{"formula": "CoGa3O6", "sg": "P-6m2", "xc": "r2SCAN+rVV10", "energy of formation [eV/atom]": -1.83}
{"formula": "tetragonal MnTaN", "sg": "P4/nmm, #129", "xc": "r2SCAN meta-GGA", "volume [Å³/atom]": 11.6}
{"formula": "monoclinic MnAlO3(OH)", "sg": "Pm, #6", "xc": "r2SCAN meta-GGA", "density [g/cm³]": 4.37, "energy above competing phases [meV/atom]": 37, "cohesive energy [eV/atom]": 5.18}
{"formula": "tetragonal CsNa2YBi2", "sg": "P-4, #81", "xc": "r2SCAN meta-GGA", "volume [Å³/atom]": 39.5}
{"formula": "trigonal Mn3Zn2Ga", "sg": "P-3m1, #164", "case": "(11-20) surface plane", "xc": "r2SCAN meta-GGA", "work function [eV]": 4.49}
{"formula": "tetragonal Th2CoC2", "sg": "I4/mmm, #139", "xc": "r2SCAN meta-GGA", "volume [Å³/atom]": 17.6}
{"formula": "monoclinic La6Gd2O11", "sg": "Pm, #6", "xc": "r2SCAN meta-GGA", "volume [Å³/atom]": 17.1}
{"formula": "Cr2O2(BO3)", "sg": "C2/c", "xc": "r2SCAN+U", "volume [Å³/atom]": 8.9}
{"formula": "Cs2BiH", "sg": "I4mm", "xc": "r2SCAN meta-GGA", "density [g/cm³]": 3.91, "energy above competing phases [meV/atom]": 10, "cohesive energy [eV/atom]": 1.88}
{"formula": "tetragonal BaMgTe2", "sg": "I-42d, #122", "xc": "HSE06 hybrid DFT", "energy of formation [eV/atom]": -1.43}
{"formula": "Co3Cu5", "sg": "P4/mmm", "case": "(102) surface", "xc": "r2SCAN meta-GGA", "surface energy [J/m2]": 2.06}
{"formula": "orthorhombic Be4AlO4N", "sg": "Imm2, #44", "xc": "HSE06 hybrid DFT", "calculated band gap [eV]": 5.26}
{"formula": "CoMn4FeN4", "sg": "Cmmm", "case": "(010) surface", "xc": "r2SCAN meta-GGA", "work function [eV]": 3.52}
{"formula": "Y3NiBS7", "sg": "P63", "xc": "r2SCAN, with HSE06's ε∞", "highest vibration at Γ, with the longitudinal shift [cm⁻¹]": 634}
{"formula": "Y7B3", "sg": "R-3m", "xc": "r2SCAN meta-GGA", "density [g/cm³]": 4.07, "energy above competing phases [meV/atom]": 282, "cohesive energy [eV/atom]": 4.74, "states at Fermi level [per eV per atom]": 0.54}
{"formula": "rhombohedral Fe4Hf3O12", "sg": "R3m, #160", "xc": "r2SCAN+U", "calculated band gap [eV]": 2.14}